DFT results

r²SCAN+rVV10 gives Al2Cl6 on hydroxylated α-Al2O3(0001) with 15.3 bridging OH per nm² (associative (non-dissociative) adsorption at 0.73 nm⁻²) (remark: partly dissociated, with a bond stretched by over 18%) a shortest Al-O bond length between adsorbate and surface of 1.91 angstrom, a closest H···Cl hydrogen-bonding contact, surface O-H as donor of 2.13 angstrom and a largest change in Al-Cl bond length on adsorption of 3.280 angstrom.